Calculated properties

HISS run on cobalt distannide in I4/mcm finished: electronic DOS in a window of about ±0.4 eV centered on the Fermi energy = 0.275 states/eV per atom
DFT-r2SCAN run on TiVB2 in P21/m, m/n superlattice, m = 4, n = 4 finished: electronic DOS in a window of about ±0.4 eV centered on the Fermi energy = 0.427 states/eV per atom